Computed values

Compound & Case & Method & Remark & Adsorption energy before reaction (negative if bound) [eV] & Reaction energy (from the separated reactants to the separated products) [eV] & Reaction energy (from the separated reactants to the adsorbed products, before desorption) [eV] & Desorption energy of the gaseous product [eV] \\
\hline
(101) face of α-cristobalite (SiO$_2$) bearing 4.9 single silanols (≡Si–OH) per square nanometre & reaction O-Zr(NMe2)(OH)2* + H2O → O-Zr(OH)3* + HNMe2 (co-reactant's ligand exchange; following O-H* + Zr(NMe2)4 → O-Zr(NMe2)3* + HNMe2 and then O-Zr(NMe2)3* + H2O → O-Zr(NMe2)2(OH)* + HNMe2 and then O-Zr(NMe2)2(OH)* + H2O → O-Zr(NMe2)(OH)2* + HNMe2; the grafted Zr is bonded to one O and one OH of the surface), 1.63 nm² supercell & RPBE//r2SCAN+rVV10 & not checked against measurements & -0.39 & -0.65 & -0.83 & 0.18 \\